compound  symmetry  system  method  remark  result
H-terminated Ge(100)-(2×1), one H per surface dimer atom  -  reaction Ge-H* + SiH2Cl2 → Ge-SiH2Cl* + HCl, surface cell area 1.28 nm², p = 10 Pa  transition-state theory on optB88-vdW//r²SCAN+rVV10  r2SCAN+rVV10 missed its lab check on sticking probabilities; with estimated vibrations  log10 of the rate constant from the adsorbed state in s⁻¹ at 250 °C -2.2
amorphous oxide with a metal composition of In:Ga:Zn = 1:3:2  -  Ga atom (bonded to 5 O; 3.93 Å from the defect) at an O vacancy holding one H (charge +1; as H on metal; the missing O was bonded to 2 In, 1 Ga and 1 Zn; nearest metals Ga at 1.7 Å, In at 2.1 Å, In at 2.6 Å, Zn at 2.6 Å and Ga at 3.7 Å)  DFT-r2SCAN  not checked against measurements; a learned potential made the glass; without the cell's charged background, about 0.2 eV higher per unit of positive charge; with the core hole its sign may differ  Ga 1s binding energy shift in the initial-state approximation, relative to the Ga mean in the pristine film -0.46 eV; Ga 1s binding energy shift in the initial-state approximation, relative to the same atom without the defect 0.07 eV
gas-phase reaction NbCl5 → NbCl4 + Cl  -  -  RPBE//PBE0-D3(BJ)  not checked against measurements  ΔrH(298 K) 275.9 kJ mol⁻¹
the reaction CCHCHCHCCHCHC* → CCHCHCHC* + CHCHC* on Rh(111)  -  -  optB88-vdW//rev-vdW-DF2  the same calculation in rev-vdW-DF2 missed its lab check  activation energy from the adsorbed reactant 1.28 eV
clean Cu(100) slab  -  etch step CH3Cl(g) → CH3 (on 2 Cu) + Cl (on 4 Cu) (CH3Cl breaking its C-Cl bond), 1.01 nm² surface cell  transition-state theory on rev-vdW-DF2//r²SCAN+rVV10  not checked against measurements  log10 of the rate per empty site in s⁻¹ for gas-phase reactant at 1 Torr crossing the barrier at 25 °C -1.1; log10 of the rate per empty site in s⁻¹ for gas-phase reactant at 1 Torr crossing the barrier at 250 °C 1.0; log10 of the rate per empty site in s⁻¹ for gas-phase reactant at 1 Torr crossing the barrier at 600 °C 2.4; log10 of the rate constant (s⁻¹) from the adsorbed state at 25 °C 3.6; log10 of the rate constant (s⁻¹) from the adsorbed state at 250 °C 7.8; log10 of the rate constant (s⁻¹) from the adsorbed state at 600 °C 10.2
near-interface Si dangling bond with three C neighbours in SiO₂ on the polar 4H-SiC surfaces  -  0.8 Å into the 4H-SiC from interface 1, the Si face, (0001), of 4H-SiC against SiO2, total charge 0, reaction: Si• + H2 → Si-H + H  HISS  one path at one site in one model; the released atom ends up bonded, not free; the same calculation in HSE06 missed its lab check  energy of the initial state with respect to the neutral dangling bond plus free H₂ 0.08 eV; transition-state energy relative to the isolated neutral dangling bond and gas-phase H₂ 1.12 eV; relative energy of the final state (zero: separated neutral dangling bond and H₂ gas molecule) -1.33 eV; reaction energy ΔEr with non-interacting reactants and non-interacting products 0.81 eV
α-cristobalite SiO₂(101) with single silanols (one OH per surface Si) at 4.9 per nm²  -  reaction O-H* + SiMe3Cl → O-SiMe3* + HCl (first ligand exchange), 1.63 nm² surface cell  transition-state theory on RPBE//r²SCAN+rVV10  r2SCAN+rVV10 missed its lab check on barriers  base-10 logarithm of the per-site rate (s⁻¹, per free site) of barrier crossing from the gas at 1 Torr and 100 °C -19.3; base-10 logarithm of the per-site rate (s⁻¹, per free site) of barrier crossing from the gas at 1 Torr and 200 °C -15.2; base-10 logarithm of the per-site rate (s⁻¹, per free site) of barrier crossing from the gas at 1 Torr and 300 °C -12.5; base-10 logarithm of the per-site rate (s⁻¹, per free site) of barrier crossing from the gas at 1 Torr and 400 °C -10.6
non-crystalline InGaZnO₄  -  Zn atom (bonded to 4 O; 3.95 Å from the defect) at an O vacancy holding one H (charge +1; as H on metal; the missing O was bonded to 1 In, 1 Ga and 1 Zn; nearest metals Zn at 2.0 Å, Ga at 2.0 Å, In at 2.5 Å, Ga at 2.7 Å and Ga at 3.1 Å)  DFT-r2SCAN  such values missed their lab check; a learned potential made the glass  C_Q (e²qQ/h) of ⁶⁷Zn 28.6 MHz; EFG asymmetry parameter η 0.48
hydrogenated amorphous silicon carbonitride (a-SiCN:H, 39 at.% H, Si₃₆N₂₂C₂₈H₅₄ cell)  -  one NO molecule, site: one cell's bottleneck, ring: 13 Si, 10 C, 3 N, center to nearest atom of undisturbed glass: 1.89 Å, shortest contact: N–H 2.14 Å  rev-vdW-DF2 on r²SCAN+rVV10 geometries  not checked against measurements; the glass is a bond-switching model; the search can miss sites where the gas takes an electron or reacts  permeation barrier (highest point on the lowest-barrier path through the glass, relative to the free gas) 0.36 eV; migration barrier from the lowest-energy site to the highest saddle point on the most favorable path through the glass 0.70 eV
gaseous InCl2(NHtBu)  -  name: (tert-butylamido)dichloroindium  ωB97X-D3(BJ)  -  In Hirshfeld charge 0.64 e; Hirshfeld charge per Cl atom -0.25 e; Hirshfeld charge on the tert-butylamido ligand -0.12 e
bare Mo(110)  -  reaction Mo(PhEt)2 → C16H19Mo* + H* (by C-H scission; Mo(PhEt)2 = bis(ethylbenzene)molybdenum) at a full inhibitor layer of 3-hexyne (bound by hexyne → C6H9* + ½ H2; 3.3 per nm²), less one molecule per cell,, 1.54 nm² cell  r²SCAN+rVV10  not checked against measurements  reaction barrier from the adsorbed state 0.81 eV
amorphous HfO₂ surface bearing 6.7 OH groups per nm²  -  reaction O-H* + Hf(NMe2)4 → O-Hf(NMe2)3* + HNMe2 (Hf(NMe2)4 = tetrakis(dimethylamido)hafnium) at a full inhibitor layer of 2,2,6,6-tetramethyl-3,5-heptanedione (enol) (bound by Hthd + OH* → C11H19O2* + H2O; 1.7 per nm²), 1.19 nm² supercell  ωB97M-V//r²SCAN+rVV10  not checked against measurements; a surface atom is drawn up, over an unknown barrier; one patch of a glass that a learned potential made  reaction energy before product desorption, relative to the separated reactants 0.12 eV; ΔE_rxn (separated reactants → separated products) 0.14 eV
titanium adatom on a single layer of GaSe in vacuum, with no substrate  -  -  DFT-HSE06  the same atoms are lower as another defect; such sites, shapes and spins missed their lab check  total spin magnetization for charge state +2 2 Bohr magnetons; nearest-neighbour Ti–Se distance in charge state +2 2.59 angstrom; h_Ti above the outer atomic plane (q = +2) 1.40 angstrom; Bader charge on Ti (q = +2) 1.36 e; total spin magnetization for charge state +1 3 Bohr magnetons; nearest-neighbour Ti–Se distance in charge state +1 2.65 angstrom
beta-Si₃N₄  -  complex formed by Si-site Ge and the O interstitial, charge -1, spin 1/2, about C1 symmetry, nucleus: O with 1 Si at 1.76 Å, part of the defect and with the most spin  r²SCAN on HSE06 geometries  this charge is never the stable one; in a test radical the isotropic part was over 25% off the all-electron value  ¹⁷O isotropic hyperfine coupling constant -88.0 MHz; oxygen-17 anisotropic hyperfine constant b, defined by A∥ = a + 2b -116 MHz
the gas-phase dissociative ionization e⁻ + SnH3(SiH3) → SnH3 + SiH3⁺ + 2 e⁻  -  -  B2GP-PLYP-D3(BJ)//ωB97X-D3(BJ)  not checked against measurements  0 K thermochemical limit for the reaction 10.87 eV
zircon-type ZrSiO₄  -  F interstitial, minimum-energy geometry along the jump path  DFT-PBEsol  a rival form or path lies close; not checked against measurements  lowest principal value of the elastic dipole tensor for q = -1, EF = E_VBM (positive = expansive) 1.1 eV; intermediate principal value of the force dipole tensor (elastic dipole, positive for dilation of the crystal) in the -1 charge state, EF at the valence band top 5.0 eV; maximum principal elastic dipole, charge -1, EF − E_VBM = 0 (positive for expansion) 5.6 eV
Mo((CH3)3CNH2)(NH2) adsorbed on Mo/N-terminated β-Mo2N(001)  -  -  rev-vdW-DF2  this method missed its lab check  ΔE_form (ref. Mo(s), CH₄(g), NH₃(g), H₂(g)) 1.50 eV
oxygen interstitial (O_i) in amorphous In-Zn oxide with In:Zn = 1:5  -  at a site where it rests at charge 0 as a peroxide ion, with O bonded to In at 2.19 Å, Zn at 2.32 Å, and O bonded to Zn at 1.99 Å, Zn at 2.02 Å, In at 2.34 Å  HISS  a learned potential made the glass; not checked against measurements, and a related check on crystals missed; a single hole may be bound too weakly; one site in one model  (-1/-2) CTL below the CBM 1.58 eV; (-1/-2) CTL above the VBM 1.34 eV
wurtzite GaN  #186  complex formed by Ga-site Mg and a Ga vacancy, charge -1, spin 3/2, about C1 symmetry, nucleus: Ga with 4 N at 1.89 to 1.96 Å, 1.89 Å from the atom with the most spin  PBEsol on HSE06 geometries  the isotropic part lacks core polarization  isotropic hf interaction constant a of ⁶⁹Ga -32.6 MHz; ⁶⁹Ga anisotropic hyperfine parameter b (A∥ = a + 2b) 0.59 MHz
non-crystalline In₂O₃  -  O atom (bonded to 4 In; 3.17 Å from the defect) at an O vacancy holding one H (charge +1; as H on metal; the missing O was bonded to 3 In; nearest metals In at 1.9 Å, In at 2.3 Å, In at 2.4 Å, In at 3.4 Å and In at 4.0 Å)  HSE06 on r²SCAN geometries  such values missed their lab check; a learned potential made the glass  C_Q (e²qQ/h) of ¹⁷O 1.43 MHz
reaction [ScF₄(H₂O)₂]⁻ + F⁻ ⇌ [ScF₅(H₂O)]²⁻ + H₂O in aqueous solution  -  -  ωB97M-V/SMD//B3LYP-D4 with no outer waters  this method missed its lab check; the method's mean absolute error on like measurements is 8.1 log units  log stability constant (log₁₀ K) at 25 °C 10.6; ΔrG° at 25 °C -60.5 kJ mol⁻¹
near-interfacial H_i defect in an a-Al₂O₃/a-InGaZnO₄ stack  -  d = 4.5 Å from interface 1 into a-InGaZnO₄, bonding: 1 O (q = +1), 1 Ga (q = -1)  DFT-HSE06  one site in one model; one charge is only metastable; the glass itself may hold the carrier; its depth differs with its charge; this method missed its lab check  (+1/-1) charge transition level above the VBM of amorphous InGaZnO₄ 3.22 eV; trap level (+1/-1) below EC of a-InGaZnO₄ -0.59 eV; (+1/-1) charge transition level above the VBM of amorphous Al₂O₃ 2.78 eV; trap level (+1/-1) below EC of a-Al₂O₃ 2.66 eV
amorphous In-Ga-Zn oxide (In:Ga:Zn = 1:3:6)  -  Zn atom (bonded to 5 O; 3.78 Å from the defect) at interstitial H (charge +1; as a hydroxyl; nearest metals Ga at 2.3 Å, Zn at 2.5 Å, In at 2.6 Å, In at 2.9 Å and Ga at 2.9 Å)  HSE06 on r²SCAN geometries  such values missed their lab check; a learned potential made the glass  C_Q (e²qQ/h) of ⁶⁷Zn 14.4 MHz
gas-phase reaction As(SiMe3)3 → As(SiMe3)2 + SiMe3  -  -  a collision-limit estimate on ωB97M(2)//PBE0-D3(BJ)  not checked against measurements  log10 of an upper bound on the high-pressure rate constant in s⁻¹ at 200 °C -13.7; log10 of an upper bound on the high-pressure rate constant in s⁻¹ at 300 °C -7.7; log10 of an upper bound on the high-pressure rate constant in s⁻¹ at 400 °C -3.5